{"formula": "F7VY", "sg": "P21/c, no. 14", "case": "at 300 K", "xc": "r2SCAN+U", "a-axis lattice thermal conductivity [W/(m·K)]": 2.0, "lattice thermal conductivity κ_l in the b direction [W/(m·K)]": 2.4, "lattice part of the thermal conductivity along c [W/(m·K)]": 2.3}
{"formula": "CuGeSiP3", "sg": "Cm", "case": "at 600 K", "xc": "r2SCAN", "frequency below which phonons contribute 50% of κ_L in 100 nm grains [1/cm]": 82, "frequency below which phonons contribute 90% of κ_L in 100 nm grains [1/cm]": 163}
{"formula": "red lead (Pb3O4)", "xc": "r2SCAN + SOC", "Seebeck tensor component S_aa at 900 K without doping [μV/K]": -608, "Seebeck tensor component S_cc at 900 K without doping [μV/K]": -511}
{"formula": "Cd3ZnTe4", "sg": "P-43m", "case": "electrons", "xc": "HSE06 + SOC", "maximum power factor per unit relaxation time (PF/τ) at 300 K [×10¹⁰ W/(m K² s)]": 1.3, "maximum power factor per unit relaxation time (PF/τ) at 600 K [×10¹⁰ W/(m K² s)]": 3.4, "maximum power factor per unit relaxation time (PF/τ) at 900 K [×10¹⁰ W/(m K² s)]": 6.2}
{"formula": "Hg2CdTe3", "sg": "Cc", "xc": "r2SCAN+rVV10", "E_form [eV/atom]": -0.28}
{"formula": "lead zirconate", "sg": "Amm2, no. 38", "case": "holes", "xc": "r2SCAN + SOC", "Seebeck coefficient α for a doping density of 1e+18/cm³ at 600 K [μV/K]": 565, "Seebeck coefficient α for a doping density of 1e+19/cm³ at 600 K [μV/K]": 369, "Seebeck coefficient α for a doping density of 1e+20/cm³ at 600 K [μV/K]": 198, "Seebeck coefficient α for a doping density of 1e+21/cm³ at 600 K [μV/K]": 127}
{"formula": "rock-salt tin arsenide", "xc": "PBEsol + SOC", "ħω_ph at 50% of cumulative ρ(77 K) [meV]": 15}
{"formula": "CdCu2GeTe4", "sg": "I-42m, no. 121", "case": "Cu 2p3/2", "xc": "HSE06", "E_B referred to the valence-band maximum (VBM) [eV]": 930.11}
{"formula": "Zn2FeRh3O8", "sg": "R-3m", "case": "at 300 K", "xc": "r2SCAN+U", "lattice component of thermal conductivity (κ_l) [W/(m·K)]": 32, "isotopically pure κ_ph [W/(m·K)]": 32, "phonon thermal conductivity κ_ph in grains of size 100 nm [W/(m·K)]": 14, "lattice component of thermal diffusivity [mm²/s]": 11, "constant-volume volumetric heat capacity ρc_v [MJ/(m³ K)]": 2.85, "heat-capacity-weighted relative anharmonic linewidth (% of phonon frequency)": 0.73}
{"formula": "cubic perovskite CsF3Yb", "sg": "Pm-3m, no. 221", "case": "n-type carriers", "xc": "HSE06 + SOC", "Seebeck coefficient α for a doping density of 1e+18/cm³ at 600 K [μV/K]": -476, "Seebeck coefficient α for a doping density of 1e+19/cm³ at 600 K [μV/K]": -281, "Seebeck coefficient α for a doping density of 1e+20/cm³ at 600 K [μV/K]": -111}
{"formula": "ErKS2", "sg": "R-3m, no. 166", "case": "n-type carriers", "xc": "r2SCAN + SOC", "Seebeck coefficient α for a doping density of 1e+18/cm³ at 900 K [μV/K]": -680, "Seebeck coefficient α for a doping density of 1e+19/cm³ at 900 K [μV/K]": -482, "Seebeck coefficient α for a doping density of 1e+20/cm³ at 900 K [μV/K]": -288, "Seebeck coefficient α for a doping density of 1e+21/cm³ at 900 K [μV/K]": -118}
{"formula": "Be2CdSe3", "sg": "Fdd2, no. 43", "xc": "r2SCAN", "remark": "signs depend on the cell's orientation", "electro-optical coefficient r13 [pm/V]": 1.26, "electro-optical coefficient r23 [pm/V]": -1.24, "electro-optical coefficient r42 [pm/V]": -1.07, "electro-optical coefficient r51 [pm/V]": 0.89, "electro-optical coefficient r33 [pm/V]": -0.24}
{"formula": "BO3S3Sm3", "sg": "P-1, no. 2", "case": "at 300 K", "xc": "r2SCAN", "third-order anharmonic force in classically sampled thermal configurations as a percent of the harmonic force": 14, "four-phonon percentage of the total scattering rate of heat-carrying phonons": 8, "percent of lattice heat conduction due to interband phonon tunneling": 8}
{"formula": "O6Te2Ti", "sg": "P21/c, no. 14", "case": "holes", "xc": "r2SCAN + SOC", "Seebeck coefficient α for a doping density of 1e+18/cm³ at 900 K [μV/K]": 830, "Seebeck coefficient α for a doping density of 1e+19/cm³ at 900 K [μV/K]": 631, "Seebeck coefficient α for a doping density of 1e+20/cm³ at 900 K [μV/K]": 433, "Seebeck coefficient α for a doping density of 1e+21/cm³ at 900 K [μV/K]": 236}
{"formula": "Ca2FeAlO5", "sg": "Ima2", "xc": "r2SCAN+U", "constant-volume specific heat (Cv, 298 K) [J/(g K)]": 0.706}
{"formula": "O2SeSm2", "sg": "P-3m1, no. 164", "xc": "r2SCAN", "constant-volume specific heat (Cv, 298 K) [J/(g K)]": 0.264}
{"formula": "O12Re2Sr4Zn", "sg": "R-3m, no. 166", "case": "n-type carriers", "xc": "r2SCAN + SOC", "Seebeck coefficient α for a doping density of 1e+18/cm³ at 600 K [μV/K]": -791, "Seebeck coefficient α for a doping density of 1e+19/cm³ at 600 K [μV/K]": -592, "Seebeck coefficient α for a doping density of 1e+20/cm³ at 600 K [μV/K]": -394, "Seebeck coefficient α for a doping density of 1e+21/cm³ at 600 K [μV/K]": -196}
{"formula": "CsMnF4", "sg": "P4/n", "xc": "r2SCAN+U", "root-mean-square displacement of Cs along one axis at 0 K [Å]": 0.048, "root-mean-square displacement of Mn along one axis at 0 K [Å]": 0.042, "root-mean-square displacement of F along one axis at 0 K [Å]": 0.072}
{"formula": "Sr2CdAs2", "sg": "Cmc21", "xc": "r2SCAN", "refractive index n_a (E ∥ a)": 2.993, "n_b": 2.970, "n_c": 2.949}
{"formula": "CuPSe4", "sg": "C2/c, no. 15", "case": "n-type carriers", "xc": "HSE06 + SOC", "maximum power factor per unit relaxation time (PF/τ) at 300 K [×10¹⁰ W/(m K² s)]": 18, "maximum power factor per unit relaxation time (PF/τ) at 600 K [×10¹⁰ W/(m K² s)]": 36, "maximum power factor per unit relaxation time (PF/τ) at 900 K [×10¹⁰ W/(m K² s)]": 46}
{"formula": "B20 RhSn", "xc": "r2SCAN + SOC", "remark": "The undoped crystal's own electrons and holes change the coefficient by 10 μV/K or more up to 10²¹ per cm³ at 300 K, up to 10²¹ at 600 K and up to 10²¹ at 900 K, and the second set's often at heavier doping and lower temperature too. Those values hang on the overlap, and on giving electrons and holes the same relaxation time. HSE06 gives these bands no gap", "intrinsic carrier concentration n_i at T = 300 K [cm⁻³]": 6e+20, "intrinsic carrier concentration n_i at T = 600 K [cm⁻³]": 7.1e+20, "intrinsic carrier concentration n_i at T = 900 K [cm⁻³]": 8.9e+20}
{"formula": "BiRhO3", "sg": "Pnma", "xc": "r2SCAN", "formation energy relative to the convex hull [meV per atom]": 26, "E_coh per atom [eV/atom]": 4.32, "crystallographic density D_x [g/cc]": 9.82, "formation energy with SOC [eV/atom]": -0.978}
{"formula": "Ni9O10", "sg": "P-1, no. 2", "case": "at 600 K", "xc": "r2SCAN+U", "median free path of the heat carriers [nm]": 24, "v_median of heat-carrying phonons [km s⁻¹]": 3.6, "τ_median of heat-conducting phonons [ps]": 5.7}
{"formula": "rock-salt CdTe", "sg": "Fm-3m", "experiment": "CdTe (F-43m): formation enthalpy = -24.3 kcal/mol (298 K)", "xc": "r2SCAN+rVV10", "E_form [eV/atom]": -0.40}
{"formula": "BaSnSi2O6", "sg": "Cmcm", "case": "electrons", "xc": "HSE06 + SOC", "maximum power factor per unit relaxation time (PF/τ) at 300 K [×10¹⁰ W/(m K² s)]": 7.2, "maximum power factor per unit relaxation time (PF/τ) at 600 K [×10¹⁰ W/(m K² s)]": 18, "maximum power factor per unit relaxation time (PF/τ) at 900 K [×10¹⁰ W/(m K² s)]": 30}
{"formula": "ordered lithium ferrite (LiFe5O8)", "case": "at 600 K", "xc": "r2SCAN+U", "median free path of the heat carriers [nm]": 55, "v_median of heat-carrying phonons [km s⁻¹]": 4.2, "τ_median of heat-conducting phonons [ps]": 13}
{"formula": "IrMgO6Zn2", "sg": "R3, no. 146", "xc": "r2SCAN and HSE06", "maximum longitudinal piezoelectric stress coefficient [C m⁻²]": 0.86, "largest longitudinal piezoelectric charge coefficient [pC/N]": 5.8, "largest piezoelectric shear constant d [pC/N]": 10.8, "magnitude of the hydrostatic piezoelectric coefficient d_h [pC/N]": 0.5, "highest longitudinal piezoelectric coefficient g [mV m/N]": 30.7, "largest squared electromechanical coupling coefficient for thickness vibration [%]": 1.4}
{"formula": "Al6O12SSr4", "sg": "I-43m, no. 217", "case": "n-type carriers", "xc": "r2SCAN + SOC", "Seebeck coefficient α for a doping density of 1e+18/cm³ at 300 K [μV/K]": -386, "Seebeck coefficient α for a doping density of 1e+19/cm³ at 300 K [μV/K]": -197, "Seebeck coefficient α for a doping density of 1e+20/cm³ at 300 K [μV/K]": -60}
{"formula": "orthorhombic osmium hexafluoride", "xc": "r2SCAN+rVV10", "remark": "may be too low, without LO-TO splitting", "upper limit of the phonon spectrum [1/cm]": 746}
{"formula": "B6MnO18Sr6Y", "sg": "P-1, no. 2", "case": "at 300 K", "xc": "r2SCAN+U", "frequency at which the normalised accumulated lattice thermal conductivity reaches 50% [1/cm]": 55, "frequency at which the normalised accumulated lattice thermal conductivity reaches 90% [1/cm]": 150}
{"formula": "AuCuIn2Se4", "sg": "I-42m, no. 121", "case": "n-type carriers", "xc": "HSE06 + SOC", "peak thermoelectric power factor per relaxation time at 600 K for a thermopower magnitude of 100 μV/K or more [×10¹⁰ W/(m K² s)]": 1.9, "peak thermoelectric power factor per relaxation time at 900 K for a thermopower magnitude of 100 μV/K or more [×10¹⁰ W/(m K² s)]": 4.1}
{"formula": "Ba3MoO6", "sg": "P21/c, no. 14", "case": "holes", "xc": "HSE06 + SOC", "remark": "The holes are so heavy that they may hop rather than move in bands, which the calculation assumes", "Seebeck coefficient α for a doping density of 1e+18/cm³ at 600 K [μV/K]": 801, "Seebeck coefficient α for a doping density of 1e+19/cm³ at 600 K [μV/K]": 603, "Seebeck coefficient α for a doping density of 1e+20/cm³ at 600 K [μV/K]": 404, "Seebeck coefficient α for a doping density of 1e+21/cm³ at 600 K [μV/K]": 205}